Simulation summary

Formula & Symmetry & Case & Method & Calculated band gap [eV] & measured \\
\hline
CaO$_{2}$ (calcium peroxide) & Immm & at 2.5 GPa & r2SCAN-L & 2.05 & - \\
SrO$_{2}$ (strontium peroxide) & Cmcm & +2.25% uniaxial strain along [001], other dimensions held & HSEsol & 4.32 & - \\
Hf$_{2}$GeS$_{4}$Se$_{2}$ & Cm & - & rVV10 & 0.17 & - \\
ScCsSe$_{2}$ & P$\bar{3}$m1 & - & GW (G0W0 from HSE06) & 3.12 & - \\
AuI & C2/m & - & GW (G0W0 from HSE06) & 2.41 & - \\
Co$_{2}$CaO$_{6}$ & P$\bar{3}$1m & on the lattice of CaIr2O6 & HSE & 0.00 & - \\
MgCu2Se2 & P-3m1 & - & HISS+SOC & 2.04 & - \\
SnSe$_{2}$ (tin(IV) selenide) & R$\bar{3}$m & - & HSE & 0.99 & SnSe2 (P-3m1): band gap = 1.03 eV \\
Lu2CrO6 & I-42m & on the lattice of Lu2MoO6 & TASK & 2.86 & - \\
Li$_{4}$SO$_{3}$H$_{4}$ & Pm & - & PBE0 & 5.89 & - \\
SnNi$_{4}$Y$_{2}$Si$_{3}$ & Amm2 & - & HSE & 0.00 & - \\
Ca$_{2}$P$_{2}$O$_{7}$ (dicalcium pyrophosphate) & C2/m & - & HISS & 8.22 & Ca2P2O7 (phase not stated): optical gap = 8.3 eV \\
Pb$_{2}$BaF$_{6}$ & Immm & - & HISS+SOC & 6.00 & - \\
Ge$_{3}$Si$_{5}$ & P$\bar{4}$m2 & +2.4% biaxial strain in the (110) plane & HSE12s & 0.65 & - \\
Co$_{3}$PtSr$_{2}$ & R$\bar{3}$m & - & HSE & 0.00 & - \\
GaInS2 & R-3m & - & HSE & 0.16 & - \\